r2SCAN+rVV10 predicts that Ca4AuBi2 (R-3m) has a reflectivity (450 nm) of 55 %, a reflectivity (550 nm) of 40 %, a reflectivity (633 nm) of 34 % and a reflectivity (650 nm) of 34 %.